Crystal; Method; Remark; Reaction energy at infinite separation of the adsorbed species [eV]
dissociation of adsorbed CHCHCHCHC to adsorbed CHCHCHC and CH on Si-terminated HfSi(210) (lattice constants b < c < a); r²SCAN+rVV10//rev-vdW-DF2; not checked against measurements; 0.07